When Zr4Ca3SrN8 (space group C2/m, no. 12) is calculated with r²SCAN, the volume per atom is 14 Å^3/atom.
We ran vdW-DF2 on a (100) slab of Pd3Ti2 (space group Cmcm, no. 63) (21.1 Å thick film) and found that its work function Φ is 5.2 eV.
We ran HSE06+D3(BJ) on CuAsF5 (space group C2/c, no. 15) and found that its total spin magnetic moment of the cell is 4 μ_B and its maximum site-projected spin moment is 0.840 μ_B.
We ran HSE06 on Tl2CdTiO4 (space group I-4) and found that its volume per atom is 19 Å^3/atom.
We ran r²SCAN+SOC on a neutral N vacancy (site 3 of 3) in Zr3Hf2C2N3 (space group Cm, no. 8) (calculated in a cell of 30 atoms) and found that its electronic DOS in a window of about ±0.4 eV centered on the Fermi energy is 0.215 states/eV per atom.
We ran DD-RSH-CAM on a neutral Cl vacancy (site 2 of 2) in Mn2Cl2BrI (space group Cm, no. 8) (calculated in a cell of 24 atoms) (remark: doubtful: the cell, or its vacuum, may be too small for this result) and found that its calculated max. energy gap near E_F is 2.426 eV and its calculated E_LUMO − E_HOMO is 1.567 eV.
When AgCu15Sr4As8 (space group Cm, no. 8) is calculated with r²SCAN, the electronic DOS in a window of about ±0.4 eV centered on the Fermi energy is 0.222 states/eV per atom.
We ran HSE06 on a (001) slab of InPdCa4 (space group C2/c, no. 15) (5.6 Å thick film) (remark: doubtful: it includes the strain energy of another functional's geometry) and found that its γ_surf is 0.6 J/m2.